We ran phonons alone in r²SCAN, at 300 K on Tm4Ir7Ge6 (No. 229) and found that its electron λ_mfp (300 K, r2SCAN) is 7.9 nm.
When W3Mo4 (I4/mmm) is calculated with phonons alone in r²SCAN, at 300 K, the electron λ_mfp (300 K, r2SCAN) is 13.7 nm.
When Sr3Al2Si2 (No. 71) is calculated with phonons alone in r²SCAN, at 300 K, the electron λ_mfp (300 K, r2SCAN) is 8.5 nm.
When Sc5Ni2Al3 (No. 63) is calculated with phonons alone in r²SCAN, at 300 K, the electron λ_mfp (300 K, r2SCAN) is 3.3 nm.
We ran phonons alone in r²SCAN, at 300 K on Pd5AlSe2 (I4/mmm) and found that its electron λ_mfp (300 K, r2SCAN) is 3.4 nm.
When Ni2Ge (Pnma) is calculated with phonons alone in r²SCAN, at 300 K, the electron λ_mfp (300 K, r2SCAN) is 6.4 nm.
When ordered Hf1.5Ti0.5InC (No. 156) is calculated with phonons alone in r²SCAN, at 300 K, the electron λ_mfp (300 K, r2SCAN) is 16.4 nm.
We ran phonons alone in r²SCAN, at 300 K on Y3Cu2Ge4 (C2/m) and found that its electron λ_mfp (300 K, r2SCAN) is 5.5 nm.
When ScTiB4 (No. 191) is calculated with phonons alone in r²SCAN, at 300 K, the electron λ_mfp (300 K, r2SCAN) is 17.3 nm.
When Hf5TaC6 (No. 12) is calculated with phonons alone in r²SCAN, at 300 K, the electron λ_mfp (300 K, r2SCAN) is 13.4 nm.
When Y2RuGa4Ge2 (No. 139) is calculated with phonons alone in r²SCAN, at 300 K, the electron λ_mfp (300 K, r2SCAN) is 4.8 nm.
We ran phonons alone in r²SCAN, at 300 K on Sc2Ni2Ge3 (No. 63) and found that its electron λ_mfp (300 K, r2SCAN) is 5.2 nm.